Computed values

compound  case  functional  remark  result
amorphous SiO2 with 1.4 free OH per nm²  ligand transfer O* + Hhfac → O-H* + hfac*, which hands hfac to a top Si atom (originally bonded to 4 O), 1.45 nm² cell  r2SCAN+rVV10  not checked against measurements; a higher saddle may lie on the way; one patch of a glass that a learned potential made; the barrier may be largely the molecule's release from another site; the site is in a strained three-membered ring; the surface is metastable, as it has a lower form  activation energy from the adsorbed state 1.03 eV; E_TS relative to the separated reactants -0.04 eV; overall barrier (largest rise from any state to a later one) 1.03 eV
Si(100)-(2×1), with one OH and one H on each dimer, and every OH on the same side of the row  etch step (*Si)2(*SiH)Si(OH) + HF(g) → (*Si)(*SiH)SiF(OH) + *SiH (HF breaking the Si-Si back bond), 1.18 nm² cell  HSE06-D3(BJ)//r2SCAN+rVV10  r2SCAN+rVV10 missed its lab check on barriers  activation energy from the adsorbed state 2.02 eV; E_TS relative to the separated reactants 1.34 eV; E_a,rev 2.01 eV
bare TiN(100)  reaction Mo(PhEt)2 → C16H19Mo* + H* (by C-H scission, on the surface's metal atoms; Mo(PhEt)2 = bis(ethylbenzene)molybdenum) at a full inhibitor layer of pyridine (bound by pyridine → C5H4N* + ½ H2; 4.5 per nm²), less one molecule per cell,, 1.78 nm² cell  rev-vdW-DF2//r2SCAN+rVV10  not checked against measurements; an unconfirmed saddle  activation barrier from the adsorbed state 2.14 eV
(100) surface of Si0.5Ge0.5 in the 2×1 reconstruction with one H at each end of every dimer  etch step H(g) → H (on the site's neighbour Si), with none of the surface's bonds parted (the first reaction of H• near the Si-Si back bond of (*Si)2SiH2; once the site has reacted with 1 H2), at a site with one Si that starts bonded to Si at 2.35, Si at 2.36, Si at 2.39 and Ge at 2.41 Å, 1.22 nm² cell  r2SCAN+rVV10  this method missed its lab check on barriers; another bond may react more easily; no saddle was found; one random arrangement of the alloy; semilocal DFT tends to lower or remove radicals' barriers  forward barrier from the starting geometry of the path 0.00 eV
(0001) face of beta-Si3N4 carrying 6.0 NH2 and 6.0 NH groups per square nanometer  etch step (*N)2(*NH)Hf(NH2) + HF(g) + H2O(g) → (*N)2(*NH)HfF + H2O(g) + NH3(g) (HF replacing NH2, with H2O as the proton's relay; Hf in place of the reacting Si atom; the site also has a dative bond to *NH), A_cell = 1.50 nm²  rev-vdW-DF2//r2SCAN+rVV10  r2SCAN+rVV10 missed its lab check on barriers; a barrierless path may exist; a higher saddle may lie on the way; the saddle covers only a later part of the step; the saddle may be that of another motion  forward barrier from the starting geometry of the path 0.34 eV; E_TS (relative to separated reactants) -2.01 eV; overall activation barrier including desorption (largest uphill energy difference from any state to a later one) 1.01 eV